Simulation summary

According to r2SCAN+rVV10, CsCl-type ThSb has an imaginary dielectric function ε_2 (interband only) at 0.5 eV of 13, an imaginary dielectric function ε_2 (interband only) at 0.75 eV of 16, an imaginary dielectric function ε_2 (interband only) at 1 eV of 16, an imaginary dielectric function ε_2 (interband only) at 1.25 eV of 16, an imaginary dielectric function ε_2 (interband only) at 1.5 eV of 16 and an imaginary dielectric function ε_2 (interband only) at 2 eV of 17. At the r2SCAN+rVV10 level, CsZnAlAs2 [Cmme] shows a C44 of 15.9 GPa, a C55 of 9.3 GPa and a C66 of 14.2 GPa.